DFT results

HSE06 on r2SCAN geometries predicts that a Zn atom (bonded to 5 O; 3.38 Å from the defect) at an O vacancy with one H 2.3 Å away (charge -1; as H on metal; the missing O was bonded to 1 Ga and 3 Zn; the metals nearest to the vacant site are Zn at 1.3 Å, Ga at 1.5 Å, Zn at 2.0 Å, Zn at 2.4 Å and Zn at 3.5 Å) in a-GaZnO (Ga:Zn = 1:5) (remark: such values missed their lab check; a learned potential made the glass; metals trap two of the electrons, and in HSE06 such forms are almost never as stable as charge +1) has a ⁶⁷Zn quadrupole coupling constant (C_Q) of -15.4 MHz.

r2SCAN with semicore states predicts that a Zn atom (bonded to 4 O at 1.89 to 2.05 Å) (the higher in coupling of 2 such) in amorphous Ga-Zn oxide (Ga:Zn = 1:1) (defect-free, quenched sample 3) (remark: such values missed their lab check; a learned potential made the glass; the sign means little, as η is near 1) has a ⁶⁷Zn quadrupole coupling constant (C_Q) of -22.1 MHz.